{"compound": "aqueous [Ta(C5H7O2)(OH)4]", "system": "octahedral, singlet, ligand bound by 2 carbonyl O; ligand, in any protonation state: acetylacetonate", "method": "B3LYP-D4/C-PCM with 12 explicit outer waters", "mean bond length from Ta to the ligand's carbonyl O [Å]": 2.118, "average tantalum–hydroxide bond distance [Å]": 1.948, "hydrogen-bond number NHB (donor: solute, acceptor: outer waters)": 3, "total number of HBs accepted from the outer solvating waters": 4}